Relaxed structures from a DFT study of O on P's site at the perfect screw dislocation in InP (F-43m)

They can include metastable forms and reference structures, such as a clean host or a free molecule. Learned potentials proposed many of the starting structures, and made any amorphous part.

The host after the guest has left (288 In and 288 P atoms), relaxed in r2SCAN:
576
Lattice="22.1075 -20.4519 2.0873 21.4886 20.4519 -2.0897 0 0 16.707" pbc="T T T"
In 31.33 10.639 -1.03
P 14.403 9.72 -0.784
P 28.909 9.828 -0.815
P 26.501 6.437 -0.652
In 14.397 7.165 -0.707
P 19.254 6.38 -0.552
P 21.652 9.809 -0.568
In 16.809 10.591 -0.621
In 24.062 10.677 -0.624
P 16.81 13.148 -0.56
In 26.463 14.103 -0.636
In 21.661 7.252 -0.547
P 24.051 13.236 -0.528
In 19.212 14.027 -0.479
P 19.188 16.581 -0.292
In 21.585 17.467 -0.293
In 42.361 0.423 0.047
P 21.485 20.014 0.004
P 39.976 -0.47 0.063
In 6.015 0.495 0.116
In 35.054 0.332 0.289
P 26.747 -3.785 0.385
In 14.698 -3.073 0.408
In 29.148 -2.894 0.445
P 5.916 3.035 0.421
In 37.436 3.771 0.473
P 35.028 2.894 0.641
P 12.347 -4.046 0.739
P 32.7 -0.61 0.74
In 8.325 3.846 0.68
In 12.287 -6.564 0.819
P 8.33 6.412 0.784
P 31.663 -7.231 0.87
In 32.57 7.206 0.899
P 10.757 9.766 1.028
P 32.556 9.77 1.019
In 30.167 3.798 1.115
In 10.749 7.204 1.133
P 9.841 -7.254 1.185
P 30.157 6.366 1.154
In 34.087 -6.48 1.311
In 13.191 10.539 1.292
In 27.702 10.689 1.302
P 13.228 2.891 1.374
P 15.616 6.339 1.421
In 25.286 7.28 1.446
P 25.284 9.838 1.449
P 27.699 13.254 1.414
P 34.104 -3.936 1.488
P 11.144 -0.613 1.521
P 27.755 3.018 1.515
P 22.877 6.413 1.546
In 18.026 7.205 1.523
P 18.02 9.763 1.484
In 20.427 10.636 1.525
In 15.603 13.974 1.536
In 7.336 -2.879 1.574
In 15.626 3.781 1.572
P 20.415 13.193 1.609
In 22.821 14.066 1.583
P 4.939 -3.789 1.66
P 20.495 2.972 1.709
In 22.895 3.858 1.677
In 36.49 -3.059 1.76
In 27.825 0.471 1.778
P 22.783 16.62 1.781
P 25.428 -0.402 1.971
In 13.454 0.383 1.996
In 20.588 0.427 2.029
P 18.198 -0.462 2.095
In 2.377 0.455 2.1
P 36.444 -0.52 2.219
P 7.226 -0.358 2.184
In 38.813 0.399 2.198
P 20.806 -17.48 2.419
In 23.208 -16.597 2.422
P 23.112 -3.824 2.372
In 18.28 -3.012 2.376
In 25.513 -2.935 2.422
P 15.883 -3.893 2.522
P 38.676 2.942 2.528
In 4.719 3.878 2.527
P 23.186 -14.041 2.569
In 18.341 -13.248 2.613
In 25.594 -13.172 2.646
In 20.746 -9.816 2.613
P 20.739 -7.257 2.553
In 23.146 -6.38 2.559
P 15.931 -14.119 2.72
P 18.337 -10.689 2.669
P 25.597 -10.611 2.67
P 28.022 -7.176 2.715
In 15.895 -6.449 2.664
P 30.506 -3.767 2.672
In 11.034 -3.019 2.698
In 28.006 -9.737 2.812
P 9.55 3.121 2.841
In 33.834 3.765 2.802
In 13.489 -9.864 2.884
P 13.491 -7.308 2.921
In 30.451 -6.336 2.905
P 33.79 6.331 2.947
In 9.476 0.586 3.095
In 31.336 10.655 3.141
In 31.404 0.413 3.183
P 31.408 2.958 3.174
In 8.628 -6.335 3.318
P 11.986 6.343 3.275
In 28.94 7.227 3.282
P 28.925 9.798 3.346
P 35.319 -7.37 3.391
In 11.986 3.772 3.39
P 14.392 9.741 3.432
P 8.661 -3.76 3.524
P 26.515 6.421 3.512
In 14.399 7.182 3.49
In 26.458 14.094 3.533
In 32.895 -3.122 3.59
In 26.529 3.867 3.611
P 19.242 6.362 3.627
In 21.649 7.241 3.63
P 21.645 9.799 3.609
In 16.804 10.596 3.57
In 24.055 10.668 3.552
P 16.797 13.152 3.643
P 24.048 13.226 3.648
P 16.849 2.924 3.709
In 19.2 14.032 3.714
P 37.715 -3.927 3.817
In 3.697 -2.95 3.798
P 24.126 3.003 3.765
In 19.258 3.805 3.771
In 40.1 -3.023 3.912
P 29.069 -0.426 3.891
P 19.165 16.586 3.917
In 21.564 17.472 3.905
In 24.22 0.457 4.044
P 21.833 -0.437 4.11
In 16.889 0.386 4.12
P 14.452 -0.487 4.241
P 40.053 -0.475 4.228
P 3.522 -0.415 4.186
In 42.427 0.423 4.225
P 21.467 20.018 4.235
In 5.896 0.456 4.261
In 21.899 -2.982 4.439
In 35.355 0.374 4.365
P 24.426 -17.449 4.491
In 19.591 -16.633 4.536
P 19.502 -3.869 4.469
In 19.526 -6.423 4.638
P 26.751 -3.788 4.556
In 14.631 -3.032 4.582
In 29.166 -2.938 4.626
P 5.942 3.019 4.602
P 19.566 -14.077 4.686
P 26.805 -14.019 4.741
In 21.973 -13.203 4.664
P 21.964 -10.645 4.705
In 24.374 -9.775 4.744
P 17.121 -7.299 4.736
P 24.368 -7.215 4.668
In 37.447 3.785 4.664
In 14.718 -13.281 4.842
In 17.124 -9.855 4.771
In 26.78 -6.348 4.767
P 33.071 -0.715 4.76
P 35.045 2.894 4.846
In 29.213 -13.169 4.926
P 14.719 -10.727 4.929
P 29.213 -10.614 4.919
P 12.191 -3.78 4.887
In 8.325 3.965 4.903
In 12.231 -6.375 4.987
P 8.318 6.499 4.976
P 31.647 -7.257 5.05
In 32.559 7.205 5.072
In 31.637 -9.814 5.16
P 10.755 9.792 5.212
P 32.551 9.77 5.188
P 30.154 6.346 5.338
In 10.757 7.23 5.31
P 9.835 -7.228 5.362
In 30.157 3.767 5.363
In 34.096 -6.602 5.472
In 13.175 10.589 5.508
In 27.695 10.675 5.453
P 34.159 -4.091 5.604
P 13.21 2.829 5.587
P 15.609 6.316 5.608
In 25.289 7.262 5.611
P 25.283 9.821 5.616
P 27.684 13.234 5.583
In 7.357 -2.923 5.726
P 27.736 3.007 5.698
P 22.878 6.402 5.713
In 18.02 7.194 5.704
P 18.02 9.755 5.666
In 20.428 10.632 5.704
In 15.575 13.99 5.733
P 4.945 -3.804 5.832
In 15.612 3.751 5.764
In 22.901 3.848 5.84
P 20.42 13.191 5.788
In 22.828 14.069 5.759
In 36.501 -3.095 5.914
P 20.499 2.967 5.874
In 27.834 0.467 5.976
In 9.448 0.552 6.049
P 22.795 16.624 5.958
In 20.585 0.418 6.148
P 18.2 -0.478 6.181
P 25.426 -0.405 6.153
P 36.585 -0.559 6.349
P 7.108 -0.416 6.315
In 2.37 0.455 6.333
In 13.348 0.345 6.428
In 38.91 0.394 6.364
In 18.268 -3.022 6.53
P 20.817 -17.481 6.595
In 23.215 -16.6 6.596
P 23.118 -3.825 6.556
In 25.521 -2.937 6.601
P 23.191 -14.044 6.745
P 20.739 -7.255 6.738
In 23.147 -6.381 6.74
P 15.872 -3.908 6.651
P 38.694 2.93 6.7
In 4.717 3.88 6.682
In 18.346 -13.241 6.793
In 25.597 -13.172 6.825
P 25.589 -10.616 6.846
In 20.747 -9.813 6.795
In 15.892 -6.462 6.821
P 30.419 -3.809 6.846
P 15.938 -14.11 6.91
P 18.338 -10.683 6.854
P 27.993 -7.205 6.889
In 13.483 -9.866 7.02
In 28.001 -9.763 6.986
P 13.479 -7.308 7.017
P 32.966 -0.651 7
P 9.54 2.99 6.972
In 33.751 3.771 7.01
In 30.41 -6.365 7.077
In 11.038 -3.13 7.129
P 33.775 6.342 7.122
In 31.326 10.639 7.317
P 11.972 6.345 7.448
In 28.912 7.261 7.434
In 8.607 -6.359 7.504
In 32.833 -3.156 7.543
P 31.338 2.971 7.467
In 11.94 3.779 7.543
P 28.907 9.818 7.511
P 35.272 -7.308 7.642
P 11.144 -0.613 7.61
P 14.394 9.739 7.609
P 8.611 -3.8 7.734
P 26.505 6.412 7.684
In 14.391 7.179 7.666
In 16.805 10.599 7.748
In 24.069 10.67 7.721
In 26.468 14.099 7.707
In 26.519 3.855 7.806
P 19.26 6.373 7.802
In 21.667 7.244 7.803
P 21.659 9.801 7.783
P 16.794 13.156 7.82
P 24.058 13.228 7.821
P 16.888 2.931 7.887
P 24.11 2.999 7.941
In 19.284 3.821 7.943
In 19.198 14.03 7.887
P 37.647 -3.911 8.038
In 3.709 -2.938 7.97
In 40.041 -3.019 8.112
P 19.157 16.583 8.087
In 21.558 17.464 8.076
P 28.888 -0.435 8.151
In 24.159 0.451 8.198
P 21.766 -0.437 8.278
In 35.131 0.321 8.28
In 17.101 0.403 8.284
P 14.768 -0.533 8.388
P 3.608 -0.4 8.38
In 42.349 0.414 8.445
In 31.212 0.556 8.433
P 21.452 20.008 8.405
P 39.96 -0.478 8.489
In 6.01 0.499 8.481
P 19.477 -3.863 8.641
In 21.878 -2.981 8.608
P 24.422 -17.445 8.675
In 19.6 -16.63 8.712
P 26.736 -3.803 8.741
In 21.976 -13.207 8.839
P 24.362 -7.224 8.848
In 19.511 -6.419 8.816
In 14.698 -3.074 8.759
In 29.141 -2.924 8.833
P 5.918 3.04 8.78
In 37.411 3.752 8.814
P 19.57 -14.078 8.862
P 26.81 -14.014 8.921
P 21.965 -10.65 8.882
In 24.373 -9.781 8.925
P 17.102 -7.288 8.915
In 26.771 -6.357 8.947
In 14.701 -13.257 9.019
In 17.11 -9.848 8.951
P 35.006 2.838 8.982
In 8.327 3.856 9.037
In 29.212 -13.141 9.138
P 14.693 -10.693 9.105
P 29.218 -10.587 9.111
P 12.347 -4.046 9.09
P 8.334 6.424 9.141
P 31.629 -7.21 9.233
In 12.287 -6.564 9.171
In 31.644 -9.777 9.346
In 32.562 7.234 9.252
P 10.755 9.793 9.385
P 32.557 9.795 9.372
P 9.84 -7.253 9.533
In 30.117 3.97 9.526
P 30.119 6.501 9.526
In 10.752 7.225 9.489
In 13.163 10.641 9.649
In 27.703 10.691 9.635
In 34.013 -6.344 9.662
P 13.232 2.891 9.727
P 33.93 -3.75 9.827
P 15.625 6.336 9.775
In 25.294 7.273 9.785
P 18.03 9.76 9.839
P 25.29 9.832 9.793
P 27.703 13.255 9.757
In 7.34 -2.88 9.925
P 11.149 -0.613 9.873
P 27.738 3.019 9.887
In 15.631 3.777 9.925
P 22.884 6.404 9.893
In 18.034 7.202 9.877
In 20.437 10.631 9.877
In 15.564 14.032 9.89
In 22.83 14.06 9.932
P 4.945 -3.794 10.009
In 22.898 3.848 10.024
P 20.424 13.187 9.958
In 36.375 -3.016 10.098
P 20.497 2.966 10.059
P 22.79 16.612 10.127
In 27.666 0.455 10.198
P 25.301 -0.419 10.338
In 13.46 0.382 10.348
P 18.196 -0.467 10.442
In 20.586 0.422 10.369
P 36.137 -0.484 10.525
P 7.234 -0.358 10.538
In 2.351 0.451 10.476
In 38.597 0.372 10.551
P 23.094 -3.837 10.726
In 18.282 -3.015 10.726
P 20.807 -17.485 10.779
In 23.209 -16.599 10.78
In 25.491 -2.946 10.774
P 23.186 -14.044 10.925
P 20.73 -7.266 10.909
In 23.136 -6.39 10.916
P 15.884 -3.892 10.873
P 38.64 2.924 10.872
In 4.716 3.88 10.885
In 18.334 -13.259 10.965
In 25.593 -13.173 11.002
P 18.331 -10.699 11.023
P 25.593 -10.612 11.026
In 20.74 -9.824 10.969
In 15.897 -6.446 11.017
P 15.923 -14.134 11.067
P 28.001 -7.175 11.075
P 30.424 -3.746 11.051
In 11.038 -3.018 11.051
In 33.774 3.782 11.15
In 13.492 -9.853 11.238
In 28.001 -9.734 11.17
P 9.554 3.125 11.194
P 13.492 -7.299 11.275
In 30.418 -6.314 11.273
In 31.256 0.584 11.303
P 33.789 6.349 11.287
In 9.484 0.589 11.445
In 31.34 10.673 11.498
P 31.331 3.127 11.573
P 11.99 6.349 11.624
In 8.632 -6.333 11.668
In 11.99 3.777 11.741
In 28.905 7.312 11.656
P 28.913 9.864 11.709
P 35.252 -7.239 11.755
In 14.4 7.2 11.828
P 14.393 9.763 11.75
P 8.666 -3.759 11.874
P 26.503 6.443 11.871
In 16.806 10.614 11.91
In 24.066 10.663 11.9
In 26.467 14.087 11.883
In 32.717 -2.908 12.008
In 26.514 3.886 11.964
P 19.252 6.357 11.979
In 21.66 7.235 11.98
P 21.656 9.793 11.959
P 16.795 13.172 11.968
P 24.057 13.22 11.996
In 3.702 -2.957 12.146
P 16.856 2.919 12.06
P 24.114 3.012 12.127
In 19.265 3.8 12.124
In 19.203 14.038 12.051
P 37.613 -3.864 12.175
P 19.161 16.593 12.236
In 21.563 17.47 12.24
In 40.022 -3.007 12.269
P 28.981 -0.335 12.273
In 24.155 0.466 12.416
P 3.53 -0.422 12.538
P 21.787 -0.443 12.473
In 16.897 0.383 12.473
P 21.449 20.017 12.547
P 14.458 -0.485 12.594
P 39.879 -0.463 12.599
In 42.299 0.412 12.588
In 5.902 0.455 12.612
P 19.494 -3.873 12.825
In 21.89 -2.986 12.794
In 34.986 0.345 12.797
P 24.421 -17.451 12.852
In 19.563 -16.653 12.883
P 26.725 -3.778 12.92
In 14.635 -3.03 12.936
P 19.553 -14.093 13.039
In 21.962 -13.213 13.018
P 24.365 -7.216 13.026
In 19.523 -6.426 12.994
In 29.106 -2.834 12.986
P 5.943 3.018 12.955
In 37.424 3.775 13.003
P 26.807 -14.015 13.097
P 21.96 -10.653 13.06
In 17.125 -9.855 13.125
In 24.37 -9.776 13.101
P 17.12 -7.3 13.09
In 26.775 -6.337 13.132
P 32.595 -0.516 13.141
In 14.718 -13.277 13.189
P 12.195 -3.773 13.241
P 35.019 2.903 13.167
In 29.216 -13.156 13.282
P 14.72 -10.723 13.281
P 29.221 -10.598 13.275
In 12.235 -6.366 13.342
In 8.326 3.966 13.255
P 8.321 6.5 13.327
P 31.648 -7.214 13.405
In 32.565 7.222 13.421
In 31.642 -9.778 13.517
P 32.557 9.786 13.543
P 10.761 9.795 13.555
P 9.838 -7.212 13.718
In 30.117 3.916 13.69
P 30.131 6.462 13.709
In 10.76 7.232 13.659
In 13.182 10.6 13.825
In 27.692 10.692 13.833
In 34.054 -6.404 13.852
P 13.213 2.828 13.937
P 15.614 6.315 13.941
P 27.683 13.248 13.949
In 18.023 7.196 14.048
In 25.286 7.276 13.974
P 18.024 9.757 14.002
P 25.281 9.833 13.979
In 20.433 10.633 14.048
P 34.009 -3.85 14.061
In 7.364 -2.925 14.076
P 27.725 3.058 14.06
In 15.615 3.75 14.11
P 22.878 6.409 14.076
P 20.426 13.192 14.125
In 15.592 14.007 14.065
In 22.834 14.067 14.104
P 4.954 -3.81 14.178
P 20.498 2.969 14.236
In 22.897 3.855 14.204
In 36.416 -3.024 14.301
In 27.74 0.509 14.329
P 22.802 16.624 14.291
In 9.455 0.551 14.397
P 18.195 -0.477 14.546
P 25.367 -0.393 14.521
In 20.578 0.422 14.523
P 7.117 -0.418 14.663
In 2.357 0.453 14.665
P 36.286 -0.499 14.812
In 13.352 0.345 14.782
In 38.69 0.38 14.755
P 20.788 -17.489 14.948
In 23.194 -16.61 14.949
P 23.106 -3.824 14.916
In 18.268 -3.02 14.887
P 15.873 -3.905 15.006
In 25.501 -2.924 14.96
In 4.712 3.876 15.031
P 23.184 -14.051 15.098
In 18.338 -13.249 15.145
In 20.745 -9.816 15.149
P 20.737 -7.257 15.093
In 23.144 -6.38 15.097
P 38.659 2.93 15.053
In 25.592 -13.171 15.178
P 18.336 -10.689 15.208
P 25.595 -10.61 15.2
P 28.017 -7.181 15.246
In 15.894 -6.459 15.176
P 30.462 -3.749 15.196
P 15.929 -14.117 15.258
In 28.009 -9.745 15.34
P 9.542 2.987 15.322
In 33.804 3.783 15.315
In 13.489 -9.858 15.373
P 13.482 -7.301 15.371
In 30.438 -6.316 15.441
In 11.04 -3.128 15.484
In 31.386 0.398 15.543
P 33.785 6.347 15.47
P 31.387 2.96 15.658
P 11.973 6.34 15.795
In 28.914 7.274 15.835
P 35.294 -7.297 15.932
In 8.609 -6.354 15.864
In 11.94 3.775 15.892
P 11.147 -0.612 15.965
P 8.612 -3.796 16.091
In 32.777 -2.97 16.188
P 16.884 2.936 16.241
In 26.509 3.884 16.155
P 37.676 -3.893 16.347
In 3.717 -2.941 16.313
P 24.11 3.01 16.308
In 19.28 3.827 16.3
In 40.071 -3.015 16.442
P 29.037 -0.396 16.382
In 17.097 0.408 16.646
In 24.169 0.463 16.591
P 14.767 -0.532 16.747
P 3.613 -0.402 16.708
P 21.775 -0.428 16.653
P 24.415 -17.449 17.023
P 19.478 -3.859 16.999
In 21.877 -2.973 16.97
In 19.575 -16.643 17.065
P 19.561 -14.086 17.215
In 21.969 -13.21 17.192
P 21.967 -10.651 17.235
P 24.375 -7.216 17.201
In 19.513 -6.415 17.17
P 26.807 -14.018 17.271
In 17.113 -9.845 17.304
In 24.376 -9.775 17.277
P 17.104 -7.285 17.269
In 26.787 -6.346 17.301
In 14.71 -13.253 17.371
In 29.21 -13.147 17.489
P 14.697 -10.69 17.457
P 29.22 -10.593 17.461
In 31.648 -9.794 17.694
